Computed values

formula; system; functional; remark; result
a free-standing (101) film of 8 cation layers cut from polar orthorhombic (Pca21) Hf0.5Zr0.5O2; polar axis c, Hf and Zr in alternate planes, with 1 × (Cl⁻ added on the positive face and H⁺ added on the negative face) per 37 Å² cell; r²SCAN on r²SCAN+rVV10 geometries; not checked against measurements; "surface energy per unit area (mean of both faces, relative to the crystal and free HCl at 0 K) 1.17 J m-2; relative energy ΔE taking the bulk m-phase (P21/c) and isolated HCl at 0 K as zero 389.9 meV per cation; energy of the parent bulk crystal relative to the bulk monoclinic (P21/c) phase 54.6 meV per cation; energy of reaction of the pristine film with HCl, per charge pair formed on its faces (negative if exothermic) -3.598 eV"
slab model of the monoclinic HfO2 (111) surface (P21/c, free-standing, 5 cation layers); surface oxygen replaced by chlorine (2 Cl per O), 1 O exchanged per side per 49 Å²; one-shot HSE06 on r²SCAN+rVV10 orbitals and geometries; not checked against measurements; "surface energy per unit area (mean of both faces, relative to the crystal and free HCl and H2O at 0 K) 0.90 J m-2; E_rel w.r.t. bulk monoclinic P21/c, HCl(g) and H2O(g) at 0 K 271.8 meV per cation; E(products) − E(reactants) per O replaced by 2 Cl when the clean slab reacts with HCl and liberates H2O -1.380 eV; ΔIP vs. bare film (bulk VBM reference, mean of both surfaces) 0.99 eV"
slab model of the monoclinic ZrO2 (110) surface (P21/c, free-standing, 8 cation layers); after adsorption of 2 H2O per 39 Å² on each of the two surfaces; LDA on r²SCAN+rVV10 geometries; the same calculation in r2SCAN+rVV10 missed its lab check; "surface energy per unit area (mean of both faces, relative to the crystal and free H2O at 0 K) 0.04 J m-2; ΔE per adsorbed H2O with respect to the clean film (negative when adsorption is favored) -1.838 eV"
a free-standing (11-20) film of 10 cation layers cut from wurtzite (P63mc) GaN; at +2% biaxial strain, bare; one-shot HSE06 on r²SCAN+rVV10 orbitals and geometries; not checked against measurements; "surface energy per unit area (mean of both faces, relative to the equally strained crystal) 1.75 J m-2; energy relative to the bulk wurtzite (P63mc) phase without strain 350.5 meV per cation; energy of the equally strained crystal that it was cut from relative to the bulk wurtzite (P63mc) phase without strain 25.0 meV per cation"
a free-standing (100) film of 8 cation layers cut from anatase (I41/amd) TiO2; 2×1 cell, with 7 H2O taken up on each face per 72 Å² cell; one-shot HSE06 on r²SCAN+rVV10 orbitals and geometries; the same calculation in r2SCAN+rVV10 missed its lab check; "surface energy per unit area (mean of both faces, relative to the crystal and free H2O at 0 K) -0.44 J m-2; ΔE per adsorbed H2O with respect to the clean film (negative when adsorption is favored) -0.725 eV"
a free-standing (001) film of 4 cation layers cut from β (C2/m) Ga2O3; indexed on a 12.2 × 3.0 × 5.8 Å cell, bare; one-shot HSE06 on r²SCAN+rVV10 orbitals and geometries; "not checked against measurements; it may have no barrier to the lower form; only metastable"; "surface energy per unit area (mean of both faces) 1.67 J m-2; energy relative to the bulk β (C2/m) phase 486.6 meV per cation"
free-standing wurtzite (P6_3mc) ZnO(10-10) slab with 6 cation layers; double-sided adsorption, 2 H2O per side per (2×1) cell of 34 Å²; PBEsol on r²SCAN+rVV10 geometries; the same calculation in r2SCAN+rVV10 missed its lab check; "surface energy per unit area (mean of both faces, relative to the crystal and free H2O at 0 K) -0.31 J m-2; ΔE per adsorbed H2O with respect to the clean film (negative when adsorption is favored) -1.371 eV"